Simulation summary

PET-MAD-S 1.6 (machine-learned potential) run on monoclinic Sc₂YN₃ (space group C2/m, No. 12) finished: formation energy per atom = -2.09 eV per atom
PW91 run on hexagonal ordered ZnSe₀.₅Te₀.₅ (space group P6̄m2, No. 187) (remark: doubtful: it includes the strain energy of another functional's geometry) finished: formation energy per atom = -0.26 eV per atom
PBE run on 3C-SiC (space group F-43m) finished: formation energy per atom = -0.27 eV per atom [measured: formation enthalpy = -65.3 kJ/mol, or -0.338 eV/atom (β, cubic, 298 K)]
r2SCAN run on orthorhombic GaAl₂BN₄ (space group Pmm2, No. 25) (remark: doubtful: it includes the strain energy of another functional's geometry) finished: formation energy per atom = -0.65 eV per atom
MACE-MPA-0 (machine-learned potential) run on Cu7AuIn4 (space group P2/m) finished: formation energy per atom = 0.04 eV per atom
PBEsol run on trigonal LiCrOS (space group P3m1, No. 156) (remark: not the ground state) finished: formation energy per atom = -1.33 eV per atom
SevenNet-0 (machine-learned potential) run on cubic ordered V₃Sn₀.₅Ge₀.₅ (space group Pm3̄, No. 200) finished: formation energy per atom = -0.20 eV per atom
PBE run on trigonal InAuB₂C₂ (space group P3̄m1, No. 164) (remark: doubtful: it includes the strain energy of another functional's geometry) finished: formation energy per atom = 0.45 eV per atom
PBEsol run on NaLaZr2O6 (space group Amm2) (remark: doubtful: it includes the strain energy of another functional's geometry) finished: formation energy per atom = -3.23 eV per atom
rev-vdW-DF2 run on hexagonal GeTe (space group P6₃mc, No. 186) finished: formation energy per atom = 0.08 eV per atom [measured: GeTe (R3m): formation enthalpy = -7.8 kcal/mol, or -0.169 eV/atom (298 K)]
SevenNet-0 (machine-learned potential) run on tetragonal AlTaSe₄ (space group I4₁md, No. 109) finished: formation energy per atom = -0.61 eV per atom
PBE run on Cu4AgCl5 (space group Immm) finished: formation energy per atom = -0.27 eV per atom
r2SCAN run on tetragonal Pb₂SbTaO₆ (space group P4/mmm, No. 123) finished: formation energy per atom = -1.77 eV per atom
r²SCAN+rVV10 run on rhombohedral B₅NP₂As₂ (space group R3m, No. 160) (remark: doubtful: it includes the strain energy of another functional's geometry) finished: formation energy per atom = -0.15 eV per atom
PBEsol run on InGaAl2Sb4 (space group P1), P1 order with 58% unlike pairs finished: formation energy per atom = -0.10 eV per atom
LDA run on GeSiO4 (space group P-421m) (remark: doubtful: it includes the strain energy of another functional's geometry) finished: formation energy per atom = -2.52 eV per atom
PBEsol run on MgZrO3 (space group Amm2) finished: formation energy per atom = -2.83 eV per atom
PBE run on trigonal PbZrNSb (space group P3m1, No. 156) finished: formation energy per atom = -0.51 eV per atom
optB88-vdW run on VMoN2 (space group R-3m) (remark: doubtful: it includes the strain energy of another functional's geometry) finished: formation energy per atom = -0.92 eV per atom
PBE run on orthorhombic ordered PbS₀.₂₅Se₀.₃₇₅Te₀.₃₇₅ (space group Pmm2, No. 25) finished: formation energy per atom = -0.47 eV per atom
PBE+U run on monoclinic Li₂CoMnF₇ (space group C2/m, No. 12) finished: formation energy per atom = -2.74 eV per atom
r2SCAN run on Cd6SSe5 (space group R3) finished: formation energy per atom = -0.77 eV per atom
rVV10 run on hexagonal W₂CGe (space group P6₃/mmc, No. 194) (remark: doubtful: it includes the strain energy of another functional's geometry) finished: formation energy per atom = 0.25 eV per atom
PET-MAD-S 1.6 (machine-learned potential) run on Hg7SeSTe5 (space group Cm) finished: formation energy per atom = -0.21 eV per atom